Calculated properties

Task: estimate the ωB97M-V/C-PCM//B3LYP-D4 result for the aqueous cleavage of the Ge-O bond of Ge(GeH3)(OH)2-OGeH3 (a cluster model of germanium's native oxide) by H2O2 (keeping its O-O bond) (explicit solvation by 3 further H2O, 1 mol dm⁻³ etchant, by an associative mechanism) (remark: this method missed its lab check; in ωB97M-V/SMD it lies below a neighboring minimum, so is no barrier from that side).
Answer: ΔG‡(TS1) relative to separated reactants (Ge–O formation + 2 H transfers, 25 °C) 75.4 kJ/mol, relative free energy of the second transition structure (H transfer) at 25 °C, with the sum of the isolated reactants set to zero 67.5 kJ/mol and relative Gibbs energy of TS3 (Ge-O scission, 25 °C, separated reactants = 0) 37.5 kJ/mol

Task: estimate the ωB97M-V/C-PCM//B3LYP-D4 result for aqueous H3O⁺ attack on the Si-O bond of the Si(OH)3-OSi(CH3)3 cluster (silylated oxide or low-k film model) by acid hydrolysis (explicit solvation by 3 further H2O, 1 mol dm⁻³ etchant, by an associative mechanism) (remark: this method missed its lab check; in ωB97M-V/SMD it lies below a neighboring minimum, so is no barrier from that side; probably too high, as the hydronium must stay beside the bond).
Answer: ΔG‡(TS1) relative to separated reactants (Si–O formation + 2 H transfers, 25 °C) 79.4 kJ/mol

Q: What does PBE0-D3(BJ)/SMD//B3LYP-D4 give for aqueous Nb–N bond cleavage by HF and H3O⁺ in the NbO(OH)2-NHNbO(OH)2 cluster model of an oxidized niobium nitride surface (explicit solvation by 3 extra waters, 1 molar etchant in preassociated form, bond from metal to entering group formed first) (remark: this method missed its lab check; includes the metal's uptake of water; the metal may hold too few waters; forms with a further bridge, which can be much lower, were left out)?
A: The free energy of TS1 (Nb–F formation with H transfer) relative to the isolated reactants at 25 °C is -50.2 kJ/mol and the Gibbs energy of the Nb–N cleavage transition state (TS2) at 25 °C measured from the reactants at infinite separation is -72.8 kJ/mol.

Q: What does LC-ωPBE-D3(BJ)/SMD//B3LYP-D4 give for the aqueous oxidation of the In-N bond of InCl2(H2O)-NH2 (a cluster model of InN) by Br2 (3 further explicit waters, etchant at 1 mol/L, multistep oxidation) (remark: this method missed its lab check; no saddle was found, so a constrained structure stands in for it; includes the metal's uptake of water; the metal may hold too few waters)?
A: The Gibbs free energy of the first transition state (N-Br bond formation) relative to the separated reactants at 25 °C is 72.5 kJ/mol and the ΔG‡ of TS2 (Br–Br scission, 25 °C) measured from the separated reactants is 12.7 kJ/mol.

Q: What does PBE0-D3(BJ)/SMD//B3LYP-D4 give for the aqueous cleavage of the Si-O bond of Si(OH)F2-OH by water (helped by H3PO4) (3 further explicit waters, etchant at 1 mol/L, associative path) (remark: this method missed its lab check)?
A: The Gibbs free energy of the first transition state (Si-O bond formation) relative to the separated reactants at 25 °C is 37.3 kJ/mol, the relative Gibbs energy of intermediate 1 (adduct, 25 °C, separated reactants = 0) is 32.9 kJ/mol, the relative free energy of the second transition structure (H transfer) at 25 °C, with the sum of the isolated reactants set to zero is 31.6 kJ/mol, the G_rel of the 3rd intermediate (adduct, T = 25 °C, zero at isolated reactants) is 24.1 kJ/mol, the ΔG(TS4) vs. separated reactants (Si–O cleavage, 25 °C) is 29.9 kJ/mol and the Gibbs free energy of the product complex relative to the separated reactants at 25 °C is 3.3 kJ/mol.

Task: estimate the ωB97M-V/C-PCM//B3LYP-D4 result for the aqueous cleavage of the Si-C bond of SiF3-CF3 (a cluster model of a low-k film, as made or after a plasma) by HF2⁻ (explicit solvation by 3 further H2O, 1 mol dm⁻³ etchant, by an associative mechanism) (remark: this method missed its lab check; no saddle was found, so a constrained structure stands in for it).
Answer: Gibbs free energy of the first transition state (Si-F bond formation) relative to the separated reactants at 25 °C 33.5 kJ/mol

Q: What does ωB97M-V/SMD//B3LYP-D4 give for F⁻ attack on a Sn(OH)F2-OSn(OH)3 cluster representing SnO2 with Sn–O bond rupture in aqueous medium (3 additional explicit waters, etchant concentration 1 mol/L, via initial coordination of the entering group to the metal) (remark: this method missed its lab check; the vibrations don't confirm a saddle; includes the metal's uptake of water; the metal may hold too few waters; forms with a further bridge, which can be much lower, were left out)?
A: The free energy of TS1 (Sn–F formation with H transfer) relative to the isolated reactants at 25 °C is -102.1 kJ/mol.

Task: estimate the ωB97M-V/SMD//B3LYP-D4 result for the aqueous cleavage of the B-O bond of B(OH)F-OSi(OH)3 (a cluster model of borosilicate glass) by F⁻ with NH4⁺ (with 3 extra water molecules treated explicitly, 1 mol L⁻¹ preassembled etchant, via an associative pathway) (remark: this method missed its lab check; in ωB97M-V/SMD it lies below a neighboring minimum, so is no barrier from that side).
Answer: Gibbs free energy of the first transition state (B-F bond formation) relative to the separated reactants at 25 °C 9.3 kJ/mol and relative free energy of the second transition structure (H transfer) at 25 °C, with the sum of the isolated reactants set to zero 29.8 kJ/mol

Task: estimate the ωB97M-V/SMD//B3LYP-D4 result for HBr-induced splitting of Ga(OH)2(H2O)-PH2 (GaP model cluster) at its Ga–P bond under aqueous conditions (explicit solvation by 3 extra waters, 1 molar etchant in preassociated form, bond from metal to entering group formed first) (remark: this method missed its lab check; the vibrations don't confirm a saddle; includes the metal's uptake of water; the metal may hold too few waters).
Answer: Gibbs free energy of the first transition state (Ga-Br bond formation) relative to the separated reactants at 25 °C -18.6 kJ/mol

Q: What does r2SCAN-D4/SMD//B3LYP-D4 give for the aqueous oxidation of the Si-Ge bond of Si(OH)-Ge at a corner of a ten-atom cage cut from silicon and capped with H, as on a (111) face, with Si elsewhere (a cluster model of SiGe) by H2O2 (with 3 extra water molecules treated explicitly, 1 mol L⁻¹ etchant, oxidation via a multistep mechanism) (remark: this method missed its lab check; in ωB97M-V/SMD it lies below a neighboring minimum, so is no barrier from that side)?
A: The free energy of TS1 (Si–O formation with H transfer) relative to the isolated reactants at 25 °C is 56.9 kJ/mol.

Q: What does r2SCAN-D4/SMD//B3LYP-D4 give for the aqueous cleavage of the In-Sb bond of In(OH)2(H2O)-SbH2 (a cluster model of InSb) by HBr (3 further explicit waters, etchant at 1 mol/L, its parts already together, a path on which the metal first binds the new group) (remark: this method missed its lab check; the vibrations don't confirm a saddle; includes the metal's uptake of water; the metal may hold too few waters)?
A: The Gibbs free energy of the first transition state (In-Br bond formation) relative to the separated reactants at 25 °C is -40.2 kJ/mol.

Task: estimate the ωB97M-V/SMD//B3LYP-D4 result for HO2⁻ attack on the Ta-N bond of TaO(OH)2-NHTaO(OH)2 in water, with the O-O bond of HO2⁻ kept intact (cluster model of an oxidised Ta nitride surface) (3 additional explicit waters, etchant concentration 1 mol/L, via initial coordination of the entering group to the metal) (remark: this method missed its lab check; includes the metal's uptake of water; the metal may hold too few waters; forms with a further bridge, which can be much lower, were left out).
Answer: Gibbs free energy of the first transition state (Ta-O bond formation) relative to the separated reactants at 25 °C -145.8 kJ/mol, Gibbs free energy at 25 °C of intermediate Int1 (after the metal binds a new ligand other than water, before bond cleavage) referenced to the infinitely separated reactants -170.1 kJ/mol, relative free energy of the second transition structure (H transfer) at 25 °C, with the sum of the isolated reactants set to zero -158.3 kJ/mol, Gibbs energy of the 2nd intermediate with respect to the infinitely separated reactants at 25 °C (bond retained, new group other than water coordinated to the metal) -192.6 kJ/mol and Gibbs energy ΔG at 25 °C of the third intermediate referenced to the separated reactants (uncleaved bond, new ligand other than water at the metal centre) -209.9 kJ/mol

Task: estimate the r2SCAN-D4/SMD//B3LYP-D4 result for NH2O⁻-induced Si–Si bond breaking in SiH(OSiH3)(SiH3)–SiH3 in water (cluster model for native silicon oxide) (explicit solvation by 3 further H2O, 1 mol dm⁻³ etchant, by an associative mechanism) (remark: this method missed its lab check).
Answer: free energy of TS1 (Si–O formation with H transfer) relative to the isolated reactants at 25 °C 13.3 kJ/mol, relative Gibbs energy of intermediate 1 (adduct, 25 °C, separated reactants = 0) -17.4 kJ/mol, ΔG‡ of TS2 (Si–Si scission, 25 °C) measured from the separated reactants 36.0 kJ/mol, relative free energy of the bond-cleaved second intermediate bearing a new group on its center (25 °C, sum of isolated reactants set to zero) 17.8 kJ/mol, ΔG‡ for H transfer via TS3 measured from the separated reactants at 25 °C 30.2 kJ/mol and Gibbs free energy of the product complex relative to the separated reactants at 25 °C -98.9 kJ/mol

Q: What does ωB97M-V/C-PCM//B3LYP-D4 give for Si–O bond scission in Si(CH3)(OH)2-OSiH3, a molecular model of low-k organosilicate glass, via acidic hydrolysis with H3O⁺ in water (explicit solvation by 4 further H2O, 1 mol dm⁻³ etchant, by an associative mechanism) (remark: this method missed its lab check; in ωB97M-V/SMD it lies below a neighboring minimum, so is no barrier from that side; probably too high, as the hydronium must stay beside the bond)?
A: The ΔG‡(TS1) relative to separated reactants (Si–O formation + 2 H transfers, 25 °C) is 77.6 kJ/mol.

Q: What does PBE0-D3(BJ)/SMD//B3LYP-D4 give for the aqueous cleavage of the Si-F bond of Si(OH)3-F by water (no further explicit waters, etchant at 1 mol/L, associative path) (remark: this method missed its lab check; in ωB97M-V/SMD it lies below a neighboring minimum, so is no barrier from that side)?
A: The Gibbs free energy of the first transition state (Si-O bond formation) relative to the separated reactants at 25 °C is 38.0 kJ/mol.

Task: estimate the PBE0-D3(BJ)/SMD//B3LYP-D4 result for the aqueous cleavage of the Ge-Si bond of Ge(SiH3)3-SiH3 (a cluster model of SiGe) by OH⁻ with N(CH3)4⁺ (3 further explicit waters, etchant at 1 mol/L, its parts already together, direct path with no adduct) (remark: this method missed its lab check; in ωB97M-V/SMD it lies below a neighboring minimum, so is no barrier from that side).
Answer: Gibbs energy at 25 °C of transition state 1 (Ge–O formation with Ge–Si scission) with respect to the infinitely separated reactants 117.9 kJ/mol